DFT results

DFT (r2SCAN) run on amorphous InGaZnO4 generated with a cooling rate of 270 K/ps, O atom (bonded to 3 Ga; 1.82 Å from the defect) at interstitial H (charge -1; as a hydroxyl; nearest metals Ga at 2.2 Å, Ga at 2.3 Å, Ga at 2.6 Å, Zn at 2.7 Å and Ga at 2.8 Å) (remark: not checked against measurements; a learned potential made the glass; metals trap two of the electrons, and in HSE06 such forms are almost never as stable as charge +1; includes a lasting rearrangement of the glass; without the cell's charged background, about 0.2 eV higher per unit of positive charge; with the core hole its sign may differ) finished: initial-state chemical shift of the O 1s binding energy from its mean in the defect-free film = 0.53 eV, initial-state O 1s core-level binding energy shift relative to the same atom in the defect-free structure = 0.65 eV
r2SCAN+rVV10 run on a single Mo adatom on bare C54-TiSi2(001), unreacted with the surface (remark: this method missed its lab check; rests on an intact structure that is metastable against reacting with the surface; the thin slab distorts; the surface is metastable, as it has a lower form) finished: binding energy relative to the free atom (positive = bound) = 3.87 eV
DFT (r2SCAN) run on cubic CdTe (cadmium(II) telluride) (F-43m, no. 216), Cu_Cd at the (111) CTB, rotational twin, defect charge q = -1 finished: net atomic charge of Cu from Bader analysis, site nearest the fault plane = 0.26 e, distance between copper and its closest atom, for Cu on the site nearest the fault plane = 2.61 Å, Q_Bader(Cu), far from the fault = 0.25 e, dNN(Cu) far from the fault = 2.608 Å
r2SCAN+rVV10 run on Sr-Zr co-doped wurtzite AlN with 4.17% Sr and 4.17% Zr on the cation sites, stress-free, Al44Sr2Zr2N48 SQS supercell, one configuration finished: mean qB(Al) = 2.50 e, mean qB(Sr) = 1.40 e, mean qB(Zr) = 2.31 e, mean qB(N) = -2.44 e
r2SCAN+rVV10 run on a-SiO2 with a surface OH coverage of 4.1 per nm², reaction O-H* + Ru(acac)3 → O-Ru(acac)2* + Hacac (Ru(acac)3 = tris(acetylacetonato)ruthenium) at a full inhibitor layer of acetic acid (bound by AcOH + OH* → C2H3O2* + H2O; 3.4 per nm²), 1.45 nm² surface unit cell (remark: not checked against measurements; one patch of a glass that a learned potential made; the slab has a lower form) finished: reaction energy from the separated reactants to the adsorbed products = 0.62 eV, energy of the separated products relative to the separated reactants = 0.97 eV
detailed balance with unit sticking on optB88-vdW//rev-vdW-DF2 run on adsorbed C2H2 on the Mo–Si-terminated t-MoSi2(110) surface (t = tetragonal) (remark: the same calculation in rev-vdW-DF2 missed its lab check on binding energies) finished: log10 k_des(200 °C) in s⁻¹ = -14.1, log10 k_des(300 °C) in s⁻¹ = -8.6, log10 k_des(400 °C) in s⁻¹ = -4.8
r2SCAN+rVV10 run on MgF2(110) facet, ligand transfer F* + Al(CH3)3 → CH3* + AlF(CH3)2, which hands CH3 to a top Mg atom (originally bonded to 5 F), surface unit cell of 1.58 nm² finished: new carbon–magnesium bond length in the product = 2.26 Å
ωB97M-V/SMD//B3LYP-D4 with 12 explicit outer waters run on aqueous [AlF(OH)(H2O)4]⁺ ion, octahedral, spin multiplicity 1 finished: total outer-water charge (IAO) = 0.38 e